Calculated properties

When a (110)-oriented intermetallic Sc3Pd2Zn surface (space group P4/mmm) (4.7 Å film) is calculated with r²SCAN, the surface energy σ is 1.33 J/m2.
We ran PBEsol on a neutral Si-on-Sn antisite in Si2GeSn (space group I212121) (32-atom cell) and found that its computed widest gap in the density of states around EF is 0.202 eV and its computed occupied-unoccupied gap is 0.202 eV.
We ran GAM on a neutral K interstitial in potassium barium vanadium fluoride KBaVF6 (space group P3m1) (27-atom cell, from the pure elements) (remark: doubtful: it includes the strain energy of another functional's geometry) and found that its defect formation enthalpy ΔHf is 1.91 eV.
When a (001)-oriented surface of chlorargyrite (AgCl) (13.6 Å film) is calculated with TPSS (remark: doubtful: it includes the strain energy of another functional's geometry), the surface energy σ is 0.10 J/m2.
When a (001)-oriented Sn4OF6 surface (space group P212121) (8.0 Å film) is calculated with r²SCAN, the E_vac − E_CBM is 2.05 eV.
When a neutral Mo-on-Te antisite in TaMoS3Te (space group Imm2) (24-atom cell, from the pure elements) is calculated with r2SCAN+rVV10 (remark: doubtful: the cell, or its vacuum, may be too small for this result), the defect formation enthalpy ΔHf is 2.53 eV.
When N substituting for O in Sc3InO (space group R-3m) (1 in 7) is calculated with MACE-MPA-0 (machine-learned potential), the substitution energy E_sub is 1.93 eV.
We ran PBEsol on Y substituting for Sc (11-fold site) in Sc6RuTe2 (space group P31m) (1 in 18) and found that its density of states within about 0.4 eV of the Fermi energy is 0.952 states/eV per atom.
We ran PBEsol+DMFT on a (001)-oriented intermetallic Pd5Ag2 surface (space group C2/c) (3.6 Å film) and found that its largest long-lived d-shell local moment in the paramagnetic state is 0.116 μB, its largest instantaneous d-electron local moment is 0.642 μB and its mass enhancement m*/m is 1.223.
We ran r²SCAN on a neutral vacant Si site (site 1 of 3) in Ge3Si3C2 (space group Pmm2) (32-atom cell) and found that its density of states within about 0.4 eV of the Fermi energy is 0.110 states/eV per atom.
When the magnesium iridium zinc oxide MgIrZn2O6 (space group R3) is calculated with HISS+SOC, the density of states within about 0.4 eV of the Fermi energy is 0.244 states/eV per atom.
When a (110)-oriented intermetallic MoPt2 surface (space group Immm) (13.5 Å film) is calculated with v2-sregTM, the density of states within about 0.2 eV of the Fermi energy is 0.721 states/eV per atom.